Simulation summary

Crystal  Space group  Case  Functional  Theoretical band gap [eV]
B2AsSb  R3m  +1% [0001] uniaxial strain  optB88-vdW  0.8
SnSiC2  P63mc  P3m1-ordered, unlike-pair fraction 50%  DFT-HSE06  1.9